Calculated properties

Compound; Symmetry; Functional; Smallest separation between any nickel atom and another atom [angstrom]
monoclinic CaNi2Sb2; C2/m, #12; r²SCAN; 2.480